Simulation summary

[rev-vdW-DF2] OH-terminated α-cristobalite SiO2(101) with 4.9 single Si-OH groups per nm², band of the bend of OH bonded to Si (the higher in wavenumber of 2 such; one mode per cell) at the reacting site after the step O-H* + SiPh(OMe)3 → O-SiPh(OMe)2* + MeOH, A_cell = 1.6 nm² (remark: such values missed their lab check in r2SCAN+rVV10; the product may have lower forms): wave number (harmonic) = 1033 cm-1
[r2SCAN with half a core hole] InGaZnO4 (amorphous, low density, 5.53 g/cm³), O atom (neighbours Ga at 1.85 Å (which has 4 O), Ga at 1.90 Å (4 O), In at 2.16 Å (6 O)), defect-free, melt-quenched sample 2, broadened by 1 eV, energy scale aligned to the experimental peak of ZnO (remark: not checked against measurements; a learned potential made the glass): O K-edge absorption intensity at the top of peak 1 of 4 (as a cross section) = 1.27 Mb, σ_peak (O K-edge, 2nd of 4 peaks) = 1.28 Mb, peak absorption cross section σ_peak at the oxygen K edge (3rd peak out of 4) = 0.91 Mb, photoabsorption cross-section σ at O K-edge peak 4 of 4 = 0.47 Mb